Relaxed structures from a DFT study of S on N's site next to S on N's site in AlN (P63mc)

They can include metastable forms and reference structures, such as a clean host or a free molecule. Learned potentials proposed many of the starting structures, and made any amorphous part.

A periodic cell (Al150N148S2, charge +1, net moment 1 μB), relaxed in DD-r2SCAN (23.6% exact exchange):
300
Lattice="15.468 0 0 -7.734 13.3956 0 0 0 14.8518" pbc="T T T"
Al -0.005 1.782 0
Al 3.088 1.772 0
Al 6.19 1.775 0.002
Al 9.282 1.785 0.005
Al 12.372 1.787 0.003
Al -1.554 4.466 0.003
Al 7.74 4.461 0.003
Al 10.829 4.464 0.005
Al -3.096 7.146 0.001
Al 9.292 7.147 0.002
Al -4.64 9.825 0
Al 7.743 9.834 0
Al -3.096 12.5 0
Al -0.003 12.502 0.001
Al 3.089 12.507 0.003
Al 6.187 12.508 0
N 1.546 4.434 1.848
N 4.636 4.425 1.828
N -0.024 7.155 1.848
N 3.047 7.171 1.816
N 6.219 7.167 1.828
N 1.525 9.838 1.848
N 4.666 9.839 1.848
N -0.004 1.781 1.888
N 3.091 1.775 1.889
N 6.186 1.78 1.893
N 9.279 1.788 1.894
N 12.371 1.787 1.892
N -1.548 4.469 1.894
N 7.728 4.468 1.898
N 10.825 4.465 1.894
N -3.096 7.148 1.889
N 9.286 7.147 1.893
N -4.644 9.827 1.888
N -1.57 9.836 1.866
N 7.742 9.831 1.889
N -6.187 12.502 1.886
N -3.099 12.504 1.888
N -0.005 12.502 1.889
N 3.089 12.501 1.894
N 6.189 12.508 1.888
Al 4.635 6.254 2.087
Al 1.501 6.221 2.379
Al -0.024 8.944 2.437
Al 3.096 8.984 2.379
Al 1.54 0.887 2.469
Al 4.638 0.887 2.473
Al 7.737 0.887 2.471
Al 10.826 0.892 2.477
Al 13.917 0.895 2.472
Al -0.007 3.565 2.468
Al 3.086 3.558 2.456
Al 6.186 3.563 2.464
Al 9.282 3.571 2.478
Al 12.374 3.573 2.477
Al -1.548 6.26 2.482
Al 7.741 6.256 2.464
Al 10.834 6.251 2.471
Al -3.098 8.934 2.47
Al 6.195 8.943 2.456
Al 9.285 8.935 2.473
Al -4.642 11.61 2.471
Al -1.553 11.611 2.47
Al 1.538 11.605 2.482
Al 4.643 11.618 2.468
Al 7.735 11.617 2.469
N 1.431 6.15 4.237
N 3.123 9.08 4.237
S 4.576 6.288 4.327
N -0.074 8.972 4.307
N 1.533 0.879 4.362
N 4.637 0.889 4.37
N 7.747 0.879 4.36
N 10.827 0.892 4.367
N 13.915 0.896 4.361
N -0.015 3.549 4.361
N 3.073 3.516 4.366
N 6.207 3.529 4.367
N 9.281 3.571 4.371
N 12.374 3.573 4.367
N 10.846 6.246 4.36
N -1.547 6.265 4.374
N 7.78 6.254 4.367
N -3.113 8.935 4.363
N 9.282 8.934 4.37
N 6.225 8.975 4.366
N -4.645 11.612 4.364
N -1.561 11.623 4.363
N 1.534 11.602 4.374
N 4.652 11.633 4.361
N 7.739 11.628 4.362
Al 2.631 7.411 4.768
Al 6.209 1.737 4.946
Al -0.011 1.774 4.943
Al 9.285 1.781 4.947
Al 12.372 1.787 4.946
Al 1.526 4.436 4.93
Al -1.546 4.476 4.942
Al 10.833 4.464 4.947
Al 9.334 7.149 4.946
Al -3.086 7.151 4.944
Al -1.576 9.84 4.938
Al 4.654 9.855 4.93
Al -6.187 12.502 4.95
Al -0.002 12.492 4.944
Al 3.084 12.496 4.942
Al 6.191 12.517 4.943
Al 3.07 1.737 4.953
Al 4.637 4.203 5.043
Al 7.742 4.46 4.956
Al 0.012 7.196 4.959
Al 6.412 7.277 5.043
Al -4.641 9.83 4.95
Al 1.507 9.786 4.959
Al 7.764 9.867 4.953
Al -3.1 12.499 4.95
N -0.004 1.764 6.837
N 3.091 1.777 6.847
N 6.195 1.758 6.838
N 9.28 1.785 6.842
N 12.374 1.785 6.839
N 1.518 4.418 6.843
N -1.555 4.459 6.844
N 10.827 4.466 6.842
N -3.115 7.152 6.838
N 9.308 7.151 6.838
N -4.64 9.829 6.841
N -1.549 9.824 6.837
N 7.74 9.83 6.847
N 4.666 9.87 6.843
N -6.184 12.5 6.841
N -3.099 12.499 6.841
N -0.017 12.516 6.838
N 3.095 12.512 6.844
N 6.203 12.516 6.837
N 4.68 4.375 6.895
N 7.738 4.462 6.856
N -0.075 7.132 6.875
S 3.119 7.129 6.894
N 6.284 7.154 6.895
N 1.52 9.893 6.874
Al 1.542 0.882 7.429
Al 4.64 0.88 7.429
Al 7.74 0.886 7.43
Al 10.83 0.901 7.425
Al 13.918 0.894 7.426
Al -0.034 3.526 7.424
Al 9.295 3.563 7.43
Al 12.368 3.566 7.425
Al -1.61 6.243 7.434
Al 10.836 6.249 7.43
Al -3.096 8.934 7.424
Al -0.005 8.933 7.435
Al 9.291 8.936 7.429
Al -4.64 11.609 7.428
Al -1.552 11.608 7.424
Al 7.741 11.618 7.429
Al 1.522 11.667 7.434
Al 4.663 11.661 7.424
Al 3.074 3.547 7.467
Al 6.238 3.502 7.464
Al 1.287 6.108 7.546
Al 7.82 6.241 7.464
Al 6.199 8.959 7.467
Al 3.087 9.227 7.546
Al 4.923 6.088 7.552
N 1.544 0.891 9.317
N 4.642 0.891 9.318
N 7.737 0.894 9.319
N 10.828 0.897 9.315
N 13.918 0.894 9.316
N -0.006 3.564 9.316
N 3.091 3.569 9.346
N 6.2 3.559 9.343
N 9.285 3.569 9.319
N 12.371 3.569 9.315
N -1.562 6.245 9.326
N 7.751 6.246 9.343
N 10.828 6.248 9.319
N -3.096 8.929 9.315
N -0.002 8.931 9.328
N 6.189 8.933 9.346
N 9.283 8.929 9.318
N -4.642 11.61 9.317
N -1.547 11.611 9.315
N 1.544 11.625 9.326
N 4.644 11.618 9.316
N 7.734 11.612 9.317
N 1.515 6.228 9.38
N 4.688 6.223 9.384
N 3.098 8.969 9.38
Al -0.004 1.778 9.906
Al 3.092 1.769 9.909
Al 6.191 1.768 9.917
Al 9.284 1.784 9.907
Al 12.373 1.786 9.904
Al 1.534 4.434 9.942
Al -1.556 4.459 9.905
Al 7.749 4.456 9.921
Al 10.83 4.463 9.907
Al -3.102 7.146 9.908
Al 3.098 7.141 9.901
Al 9.298 7.149 9.917
Al -0.033 7.154 9.931
Al -4.638 9.826 9.902
Al -1.555 9.828 9.901
Al 1.522 9.846 9.931
Al 4.66 9.849 9.942
Al 7.748 9.832 9.909
Al -6.186 12.501 9.905
Al -3.095 12.499 9.902
Al -0.006 12.508 9.908
Al 3.094 12.513 9.905
Al 6.192 12.51 9.906
Al 4.649 4.432 9.953
Al 6.22 7.153 9.953
N -0.002 1.782 11.792
N 3.093 1.774 11.791
N 6.187 1.778 11.799
N 9.28 1.785 11.796
N 12.373 1.786 11.793
N -1.551 4.462 11.791
N 1.54 4.451 11.811
N 4.643 4.455 11.83
N 7.74 4.461 11.801
N 10.827 4.465 11.796
N -3.099 7.146 11.792
N -0.014 7.149 11.804
N 3.096 7.142 11.796
N 6.196 7.146 11.83
N 9.288 7.148 11.799
N -4.642 9.825 11.789
N -1.555 9.828 11.788
N 1.535 9.833 11.804
N 4.649 9.836 11.811
N 7.743 9.829 11.791
N -6.187 12.502 11.791
N -3.096 12.502 11.789
N -0.005 12.506 11.792
N 3.094 12.507 11.791
N 6.189 12.506 11.792
Al 1.543 0.888 12.379
Al 4.64 0.886 12.382
Al 7.737 0.89 12.384
Al 10.828 0.895 12.382
Al 13.918 0.894 12.38
Al -0.015 3.562 12.383
Al 3.085 3.552 12.377
Al 6.203 3.558 12.382
Al 9.288 3.568 12.386
Al 12.372 3.57 12.382
Al -1.56 6.246 12.377
Al 1.533 6.246 12.361
Al 4.642 6.25 12.39
Al 7.754 6.244 12.382
Al 10.831 6.249 12.384
Al -3.098 8.931 12.375
Al -0.014 8.938 12.376
Al 3.09 8.944 12.361
Al 6.2 8.947 12.377
Al 9.286 8.934 12.382
Al -4.641 11.609 12.376
Al -1.55 11.612 12.375
Al 1.544 11.623 12.377
Al 4.641 11.627 12.383
Al 7.736 11.615 12.379
N 1.527 6.243 14.244
N 3.09 8.951 14.244
N 1.542 0.89 14.266
N 4.64 0.891 14.269
N 7.736 0.892 14.271
N 10.826 0.896 14.27
N 13.917 0.895 14.267
N -0.015 3.564 14.263
N 3.084 3.552 14.25
N 6.203 3.559 14.262
N 9.283 3.57 14.274
N 12.371 3.571 14.27
N -1.561 6.245 14.258
N 7.753 6.243 14.262
N 10.829 6.249 14.271
N 4.639 6.251 14.307
N -3.101 8.929 14.261
N -0.012 8.937 14.254
N 6.199 8.948 14.25
N 9.281 8.931 14.269
N -4.642 11.61 14.265
N -1.55 11.615 14.261
N 1.544 11.624 14.258
N 4.639 11.625 14.263
N 7.733 11.614 14.266
Al 1.537 4.447 14.82
Al 4.639 4.417 14.796
Al -0.023 7.15 14.823
Al 3.049 7.169 14.785
Al 6.228 7.169 14.796
Al -1.56 9.83 14.839
Al 1.53 9.84 14.823
Al 4.651 9.839 14.82
Al -6.187 12.502 14.85

A periodic cell (Al150N148S2), relaxed in DD-r2SCAN (23.6% exact exchange):
300
Lattice="15.468 0 0 -7.734 13.3956 0 0 0 14.8518" pbc="T T T"
Al -1.551 4.462 0.002
Al 7.735 4.464 0
Al 10.83 4.465 0.007
Al -3.098 7.142 0.008
Al -0.008 7.133 0
Al 9.281 7.143 0.008
Al -4.645 9.822 0.009
Al -1.556 9.819 0
Al 7.735 9.827 0.001
Al -6.187 12.502 0.002
Al -3.106 12.503 0.001
N 4.634 9.738 1.743
N 3.082 12.548 1.71
N 0.031 1.807 1.836
N 9.257 1.793 1.846
N 12.379 1.784 1.843
N 1.552 9.793 1.832
N -0.034 12.516 1.831
N 6.223 12.535 1.767
N 3.097 1.786 1.885
N 6.178 1.787 1.883
N -1.551 4.457 1.892
N 1.551 4.462 1.883
N 4.64 4.458 1.885
N 7.733 4.462 1.886
N 10.832 4.458 1.898
N -3.097 7.144 1.896
N -0.004 7.137 1.892
N 3.09 7.123 1.879
N 6.19 7.129 1.884
N 9.279 7.147 1.898
N -4.647 9.823 1.898
N -1.546 9.824 1.896
N 7.715 9.839 1.901
Al 4.646 11.592 1.945
N -6.201 12.504 1.893
N -3.105 12.502 1.891
Al 1.554 11.621 2.143
Al 10.817 0.911 2.427
Al 13.95 0.916 2.414
Al 3.102 8.908 2.444
Al 1.545 0.898 2.469
Al 4.636 0.894 2.472
Al 7.728 0.902 2.459
Al 12.376 3.545 2.503
Al 0.002 3.571 2.468
Al 3.092 3.568 2.47
Al 6.188 3.572 2.468
Al 9.281 3.567 2.474
Al -1.556 6.239 2.476
Al 1.541 6.238 2.468
Al 4.643 6.238 2.466
Al 7.739 6.243 2.473
Al 10.826 6.244 2.482
Al -3.101 8.928 2.48
Al -0.001 8.922 2.466
Al 6.177 8.918 2.46
Al 9.266 8.938 2.484
Al -4.659 11.611 2.477
Al -1.559 11.612 2.467
Al 7.701 11.638 2.509
S 4.658 11.409 4.129
N 10.755 1.032 4.266
N 14.066 1.015 4.25
N 1.58 0.903 4.363
N 4.638 0.894 4.368
N 7.683 0.936 4.361
N 12.385 3.539 4.391
N 0.02 3.604 4.36
N 3.098 3.571 4.365
N 6.184 3.584 4.361
N 9.267 3.592 4.365
N -1.566 6.236 4.365
N 1.529 6.225 4.364
N 4.652 6.222 4.365
N 7.752 6.23 4.362
N 10.826 6.246 4.37
N 3.076 8.793 4.361
N 6.213 8.844 4.367
N -3.101 8.93 4.371
N -0.02 8.89 4.366
N 9.262 8.941 4.373
N -4.667 11.608 4.366
N -1.6 11.612 4.365
S 1.646 11.682 4.384
N 7.693 11.664 4.406
Al 0.059 1.834 4.936
Al 9.256 1.816 4.942
Al -0.028 7.099 4.949
Al 9.282 7.146 4.947
Al -4.655 9.825 4.949
Al 12.436 1.67 5.011
Al 3.101 1.788 4.953
Al 6.157 1.821 4.953
Al -1.556 4.444 4.952
Al 4.642 4.449 4.952
Al 10.842 4.442 4.95
Al 1.549 4.455 4.954
Al 7.738 4.462 4.952
Al 3.084 7.037 4.957
Al -3.102 7.138 4.95
Al 6.221 7.081 4.954
Al 1.551 9.58 5.045
Al -1.558 9.82 4.956
Al 7.707 9.86 4.957
Al -6.211 12.513 4.955
Al -3.147 12.504 4.95
Al -0.217 12.627 5.041
Al 4.638 9.49 5.063
Al 6.142 12.766 5.11
Al 3.515 12.938 5.244
N 0.002 1.791 6.84
N 3.096 1.787 6.844
N 6.184 1.79 6.846
N -1.536 4.484 6.847
N 1.551 4.462 6.845
N 4.64 4.459 6.843
N 7.731 4.463 6.844
N 10.822 4.483 6.847
N -3.094 7.149 6.843
N 0 7.141 6.841
N 6.188 7.132 6.848
N 9.277 7.146 6.839
N -4.642 9.825 6.842
N -1.548 9.824 6.849
N -3.099 12.503 6.842
N 9.283 1.787 6.851
N 3.094 7.127 6.851
N 1.544 9.784 6.894
N 4.637 9.787 6.894
N 7.733 9.817 6.855
N -6.172 12.505 6.851
N -0.041 12.516 6.889
N 12.383 1.864 6.958
N 3.074 12.517 7.013
N 6.254 12.497 6.985
Al 1.544 0.894 7.426
Al 4.637 0.894 7.429
Al -0.004 3.574 7.427
Al 3.093 3.568 7.429
Al 6.188 3.574 7.431
Al 9.286 3.58 7.425
Al 1.539 6.239 7.433
Al 4.645 6.237 7.434
Al 7.742 6.245 7.43
Al -1.55 6.256 7.429
Al 10.823 6.259 7.424
Al -3.102 8.929 7.427
Al 9.283 8.926 7.422
Al -4.64 11.609 7.429
Al 1.525 11.604 7.45
Al 7.735 0.915 7.454
Al 10.846 0.944 7.512
Al 13.911 0.915 7.475
Al 12.377 3.625 7.455
Al -0.023 8.912 7.456
Al 3.091 8.901 7.49
Al 6.211 8.913 7.46
Al -1.575 11.602 7.457
Al 4.666 11.619 7.471
Al 7.776 11.595 7.465
N 1.551 0.894 9.317
N 4.64 0.891 9.318
N 7.73 0.899 9.334
N 0 3.578 9.319
N 3.095 3.572 9.318
N 6.187 3.573 9.319
N 9.28 3.581 9.317
N 12.374 3.612 9.346
N 1.542 6.249 9.319
N 4.642 6.244 9.319
N 7.738 6.25 9.318
N -1.548 6.261 9.319
N 10.825 6.261 9.317
N -3.097 8.93 9.318
N -0.013 8.923 9.334
N 6.195 8.919 9.34
N 9.287 8.925 9.314
N -4.635 11.606 9.318
N -1.559 11.604 9.335
N 1.526 11.598 9.345
N 10.823 0.912 9.383
N 13.93 0.905 9.36
N 3.091 8.918 9.359
N 4.648 11.594 9.36
N 7.761 11.595 9.355
Al 0.012 1.795 9.906
Al 3.094 1.787 9.9
Al 6.179 1.79 9.905
Al 9.27 1.805 9.915
Al 12.384 1.818 9.902
Al -1.542 4.479 9.91
Al 1.547 4.462 9.901
Al 4.64 4.46 9.905
Al 7.734 4.466 9.902
Al 10.823 4.481 9.91
Al -3.097 7.146 9.905
Al -0.004 7.137 9.91
Al 3.092 7.123 9.909
Al 6.191 7.13 9.905
Al 9.283 7.146 9.905
Al -4.642 9.822 9.905
Al -1.559 9.818 9.912
Al 1.532 9.816 9.912
Al 4.649 9.813 9.921
Al 7.75 9.814 9.91
Al -6.173 12.505 9.907
Al -3.102 12.504 9.909
Al -0.013 12.504 9.909
Al 3.089 12.499 9.897
Al 6.205 12.502 9.899
N 0.016 1.796 11.789
N 3.097 1.788 11.788
N 6.177 1.79 11.789
N 9.265 1.802 11.79
N 12.38 1.806 11.782
N -1.541 4.474 11.794
N 1.551 4.464 11.787
N 4.64 4.461 11.791
N 7.73 4.466 11.79
N 10.821 4.475 11.796
N -3.096 7.145 11.797
N -0.002 7.137 11.795
N 3.092 7.123 11.787
N 6.188 7.129 11.787
N 9.28 7.144 11.796
N -4.642 9.823 11.796
N -1.556 9.819 11.796
N 1.534 9.814 11.795
N 4.645 9.81 11.809
N 7.745 9.813 11.788
N -6.174 12.507 11.789
N -3.101 12.505 11.794
N -0.014 12.505 11.796
N 3.09 12.497 11.807
N 6.195 12.502 11.798
Al 10.827 0.919 12.327
Al 13.928 0.911 12.34
Al 3.083 8.908 12.34
Al 7.753 11.602 12.35
Al 1.554 0.893 12.371
Al 4.636 0.894 12.377
Al 7.724 0.903 12.361
Al 0.002 3.58 12.372
Al 3.093 3.57 12.374
Al 6.186 3.573 12.376
Al 9.278 3.584 12.378
Al 12.374 3.587 12.37
Al 1.543 6.242 12.377
Al 4.642 6.242 12.375
Al 7.737 6.247 12.379
Al -1.551 6.251 12.385
Al 10.825 6.254 12.386
Al -3.101 8.927 12.385
Al -0.016 8.919 12.372
Al 6.209 8.912 12.356
Al 9.284 8.926 12.387
Al -4.642 11.608 12.383
Al -1.563 11.605 12.369
Al 1.529 11.602 12.353
Al 4.651 11.605 12.357
N 7.723 0.903 14.241
N 10.822 0.932 14.202
N 13.93 0.919 14.218
N 3.075 8.895 14.212
N 6.217 8.905 14.231
N 7.76 11.597 14.229
N 1.555 0.888 14.255
N 4.638 0.891 14.265
N 0 3.586 14.254
N 3.093 3.57 14.263
N 6.187 3.573 14.264
N 9.28 3.585 14.26
N 12.373 3.586 14.254
N 1.54 6.245 14.264
N 4.643 6.245 14.263
N 7.739 6.246 14.267
N -1.554 6.251 14.273
N 10.825 6.253 14.275
N -3.1 8.928 14.274
N -0.02 8.916 14.257
N 9.281 8.928 14.276
N -4.643 11.605 14.272
N -1.57 11.601 14.254
N 1.519 11.596 14.252
N 4.653 11.597 14.278
Al 4.643 9.747 14.736
Al 3.073 12.548 14.702
Al 0.014 1.8 14.819
Al 3.092 1.785 14.85
Al 6.181 1.79 14.846
Al 9.271 1.8 14.82
Al 12.377 1.799 14.817
Al 1.546 4.46 14.849
Al 4.639 4.459 14.848
Al 3.09 7.123 14.841
Al 6.195 7.131 14.847
Al 1.541 9.783 14.79
Al -0.042 12.519 14.795
Al 6.246 12.535 14.754

A periodic cell (Al150N148S2, charge -1, net moment 1 μB), relaxed in DD-r2SCAN (23.6% exact exchange):
300
Lattice="15.468 0 0 -7.734 13.3956 0 0 0 14.8518" pbc="T T T"
Al -0.005 1.781 0.006
Al 3.087 1.773 -0.001
Al 9.283 1.785 -0.001
Al 12.373 1.786 0.006
Al -1.555 4.465 0.006
Al 10.828 4.471 0.007
Al -3.1 7.146 0.007
Al -0.016 7.147 -0.001
Al -1.549 9.825 0.002
Al -6.19 12.497 0.007
Al -3.094 12.501 0.002
Al 3.093 12.507 -0.001
Al 6.191 12.501 0.007
N 4.64 4.425 1.813
N 7.734 4.428 1.823
N 3.058 7.166 1.813
N 6.224 7.167 1.783
N 9.294 7.157 1.836
N -4.602 9.846 1.838
N 4.608 9.843 1.823
N 7.75 9.83 1.836
N -0.003 1.78 1.89
N 3.089 1.774 1.886
N 6.186 1.77 1.88
N 9.282 1.781 1.885
N 12.375 1.787 1.893
N -1.555 4.467 1.89
N 1.543 4.464 1.885
N 10.822 4.476 1.895
N -3.102 7.149 1.894
N -0.013 7.148 1.886
N -1.541 9.828 1.889
N 1.532 9.832 1.88
N -6.188 12.494 1.894
N -3.088 12.507 1.889
N -0.002 12.503 1.885
N 3.09 12.508 1.885
N 6.193 12.494 1.895
Al 4.646 6.256 2.109
Al 6.195 3.56 2.443
Al 7.76 6.22 2.383
Al 3.086 8.945 2.443
Al 6.173 8.97 2.383
Al 9.318 8.953 2.422
Al 1.541 0.881 2.479
Al 4.638 0.891 2.478
Al 7.737 0.89 2.47
Al 10.828 0.894 2.474
Al 13.92 0.884 2.481
Al -0.011 3.567 2.468
Al 3.091 3.563 2.455
Al 9.279 3.571 2.47
Al 12.365 3.577 2.481
Al -1.561 6.254 2.479
Al 1.536 6.255 2.455
Al 10.805 6.272 2.507
Al -3.092 8.938 2.475
Al -0.004 8.931 2.478
Al -4.634 11.609 2.475
Al -1.546 11.611 2.476
Al 1.545 11.615 2.47
Al 4.637 11.61 2.47
Al 7.74 11.582 2.507
N 7.821 6.104 4.21
N 6.103 9.081 4.21
N 3.067 3.53 4.345
N 6.212 3.498 4.337
N -0.023 3.56 4.347
N 1.496 6.251 4.345
S 4.722 6.3 4.326
N 3.041 8.99 4.337
N 9.445 9.026 4.252
N 1.531 0.877 4.366
N 4.639 0.897 4.374
N 7.748 0.877 4.36
N 10.83 0.895 4.361
N 13.916 0.881 4.368
N 9.296 3.54 4.359
N 12.361 3.575 4.368
N -1.57 6.248 4.366
N 10.797 6.286 4.392
N -3.051 8.94 4.365
N 0.002 8.929 4.374
N -4.611 11.643 4.365
N -1.54 11.615 4.369
N 1.539 11.631 4.36
N 4.62 11.64 4.359
N 7.748 11.567 4.392
Al -0.01 1.776 4.947
Al 9.29 1.776 4.946
Al 12.373 1.786 4.945
Al 7.746 4.432 4.921
Al -1.561 4.463 4.947
Al 1.521 4.451 4.933
Al 10.809 4.496 4.945
Al -3.119 7.153 4.95
Al 6.721 7.453 4.854
Al -4.58 9.859 4.938
Al 4.617 9.852 4.921
Al -6.193 12.477 4.95
Al 3.089 12.517 4.946
Al 6.204 12.473 4.945
Al 6.209 1.741 4.955
Al 3.065 1.754 4.967
Al 4.652 4.206 5.017
Al -0.043 7.137 4.967
Al 2.874 7.285 5.017
Al 9.164 7.282 4.99
Al 7.794 9.655 4.99
Al -1.534 9.828 4.958
Al 1.518 9.866 4.955
Al -3.084 12.513 4.958
Al 0.001 12.504 4.953
N -0.015 1.773 6.841
N 6.201 1.764 6.849
N 9.285 1.765 6.84
N 12.368 1.784 6.84
N 4.656 4.325 6.839
N 1.466 4.419 6.795
N 7.772 4.419 6.838
N -1.567 4.461 6.841
N 10.835 4.455 6.848
N -3.064 7.15 6.846
N 2.979 7.229 6.839
N -4.631 9.83 6.841
N -1.539 9.826 6.849
N 1.534 9.848 6.848
N 4.619 9.88 6.838
N -6.168 12.527 6.846
N -3.088 12.509 6.849
N -0.003 12.502 6.843
N 3.077 12.518 6.84
N 6.181 12.516 6.848
N 3.079 1.799 6.857
N 0.003 7.127 6.857
S 6.043 7.062 6.942
N 9.373 7.127 6.923
N 7.764 9.913 6.923
Al 1.546 0.906 7.43
Al 4.629 0.905 7.429
Al 7.739 0.881 7.431
Al 10.828 0.894 7.427
Al 13.912 0.896 7.424
Al 6.213 3.546 7.448
Al 9.31 3.536 7.422
Al -0.035 3.553 7.419
Al 12.371 3.564 7.424
Al -1.537 6.246 7.43
Al 10.894 6.238 7.44
Al -3.09 8.932 7.424
Al 0.004 8.916 7.429
Al 9.279 8.93 7.435
Al 3.083 8.967 7.448
Al -4.638 11.614 7.424
Al -1.547 11.61 7.427
Al 1.538 11.621 7.431
Al 4.623 11.655 7.422
Al 7.755 11.675 7.44
Al 3.037 3.615 7.485
Al 7.954 6.136 7.519
Al 1.555 6.182 7.485
Al 6.197 9.18 7.519
Al 4.183 5.988 7.608
N 1.538 0.892 9.323
N 4.639 0.888 9.321
N 7.737 0.89 9.321
N 10.828 0.894 9.318
N 13.915 0.899 9.318
N -0.009 3.568 9.318
N 6.187 3.567 9.34
N 9.287 3.562 9.318
N 12.376 3.565 9.318
N -1.553 6.246 9.323
N 10.853 6.238 9.337
N -3.09 8.93 9.319
N -0.006 8.933 9.321
N 3.088 8.934 9.34
N 9.289 8.936 9.336
N -4.64 11.614 9.319
N -1.545 11.611 9.318
N 1.544 11.615 9.321
N 4.634 11.622 9.318
N 7.734 11.639 9.337
N 3.075 3.532 9.387
N 4.606 6.232 9.444
N 7.77 6.228 9.376
N 1.501 6.257 9.387
N 6.184 8.974 9.375
Al -0.004 1.786 9.905
Al 3.086 1.758 9.921
Al 6.185 1.774 9.903
Al 9.283 1.779 9.904
Al 12.374 1.787 9.905
Al 7.742 4.44 9.928
Al -1.55 4.463 9.905
Al 1.536 4.46 9.922
Al 10.836 4.458 9.905
Al -3.086 7.145 9.907
Al 6.185 7.144 9.888
Al -0.029 7.153 9.921
Al 9.314 7.15 9.912
Al -4.633 9.829 9.899
Al -1.549 9.827 9.898
Al 1.534 9.829 9.903
Al 4.622 9.844 9.928
Al 7.755 9.851 9.912
Al -6.184 12.51 9.907
Al -3.092 12.501 9.898
Al -0.003 12.502 9.904
Al 3.088 12.509 9.904
Al 6.184 12.515 9.905
Al 4.621 4.435 9.952
Al 3.057 7.144 9.952
N -0.004 1.783 11.798
N 3.09 1.764 11.808
N 6.187 1.771 11.789
N 9.281 1.78 11.791
N 12.372 1.786 11.795
N 4.637 4.446 11.834
N 7.74 4.449 11.803
N -1.552 4.464 11.798
N 1.532 4.458 11.809
N 10.83 4.46 11.792
N -3.09 7.147 11.792
N 6.192 7.148 11.794
N 9.297 7.149 11.793
N -0.022 7.153 11.808
N 3.074 7.152 11.834
N -4.63 9.83 11.788
N -1.548 9.829 11.788
N 1.533 9.832 11.789
N 4.628 9.838 11.802
N 7.745 9.837 11.793
N -6.184 12.505 11.792
N -3.09 12.501 11.788
N -0.003 12.502 11.792
N 3.088 12.507 11.791
N 6.183 12.509 11.792
Al 7.748 6.249 12.347
Al 6.191 8.945 12.347
Al 1.54 0.886 12.387
Al 4.64 0.884 12.38
Al 7.735 0.889 12.376
Al 10.827 0.894 12.38
Al 13.918 0.894 12.383
Al -0.011 3.567 12.386
Al 3.075 3.553 12.373
Al 6.193 3.552 12.37
Al 9.292 3.564 12.377
Al 12.372 3.57 12.383
Al 1.52 6.246 12.373
Al 10.837 6.248 12.371
Al -1.557 6.25 12.387
Al 4.638 6.251 12.361
Al -3.089 8.931 12.372
Al -0.009 8.936 12.38
Al 3.078 8.947 12.37
Al 9.291 8.937 12.363
Al -4.638 11.615 12.372
Al -1.549 11.609 12.376
Al 1.543 11.614 12.376
Al 4.638 11.625 12.377
Al 7.735 11.621 12.371
N 6.194 3.549 14.242
N 7.753 6.241 14.227
N 3.076 8.95 14.242
N 9.292 8.938 14.242
N 6.187 8.953 14.227
N 1.539 0.888 14.273
N 4.64 0.889 14.266
N 7.738 0.89 14.263
N 10.828 0.894 14.266
N 13.917 0.893 14.271
N -0.011 3.567 14.274
N 3.073 3.555 14.256
N 9.296 3.563 14.255
N 12.371 3.57 14.271
N -1.556 6.248 14.273
N 1.521 6.243 14.256
N 4.636 6.25 14.277
N 10.838 6.246 14.252
N -3.084 8.927 14.255
N -0.004 8.934 14.266
N -4.639 11.621 14.255
N -1.548 11.61 14.264
N 1.545 11.616 14.263
N 4.639 11.628 14.255
N 7.734 11.622 14.252
Al 6.189 1.773 14.848
Al 4.638 4.423 14.783
Al 7.74 4.45 14.808
Al 1.536 4.46 14.846
Al 9.296 7.149 14.82
Al 3.055 7.165 14.783
Al 6.222 7.166 14.766
Al -4.626 9.832 14.825
Al 1.536 9.833 14.848
Al 4.629 9.838 14.808
Al 7.745 9.835 14.82
Al -0.002 12.502 14.85
